Simulation summary

According to PET-OMat-S (machine-learned potential), Cu2Mn3PtSb3 (P3m1) (remark: without LO-TO splitting) has a highest zone-center phonon frequency of 193 cm⁻¹.

According to DFT-PBE, YIn3 (Pm-3m) (at 10 GPa) (remark: without LO-TO splitting) has a highest zone-center phonon frequency of 197 cm⁻¹.

According to EAM (force field), Al3CoCu (P3m1) (remark: without LO-TO splitting) has a highest zone-center phonon frequency of 319 cm⁻¹.

At the PET-OMat-S (machine-learned potential) level, Pt2TlZn (P4/mmm) (remark: without LO-TO splitting) shows a highest zone-center phonon frequency of 193 cm⁻¹.